First-principles data

HISS predicts that substitutional Se on the O site in IGZO [No. 10] (cation-ordered structure, O site coordinated by 1 Ga + 3 In, average distance 2.15 Å, total magnetic moment 1 μB for q = +1 and 0 μB for q = 0, metastable configuration for q = +1) (remark: one charge is never the lowest (negative U); such barriers missed their lab check, and real ones can be far lower) has a classical barrier for electron capture at charge state +1 (configuration-coordinate diagram) of 0.54 eV, a non-radiative electron-capture barrier by Marcus theory, starting from charge state +1 of 0.88 eV and a Marcus activation energy for hole capture by the defect in charge state 0 of 0.02 eV.
r2SCAN+rVV10 predicts that the reaction BH3(g) → BH2* + H* (dissociative adsorption) at the two atoms of one dimer (bare Si and bare Si) on otherwise H-covered Si(001)-2×1 (2.36 nm² cell) (remark: the saddle covers only a later part of the step) has a ZPE(TS) − ZPE(initial state of the path) of -0.04 eV and a ΔE_ZPE of the TS with respect to the separated reactants of 0.06 eV.
scalar-relativistic PBE0 predicts that a free pair of neutral silicon and potassium atoms (head-on impact, CM-frame energies, lowest electronic state obtained) (remark: not checked against measurements) has a turning-point distance for a collision energy of 1000 eV of 0.4304 Å and a turning-point distance for a collision energy of 3000 eV of 0.2674 Å.
CCSD(T)//PBE0-D3(BJ) gives the gas-phase reaction YCl2(OMe) → YCl2 + OMe (remark: not checked against measurements) a ΔH_diss(298 K) of the bond of 495.9 kJ/mol.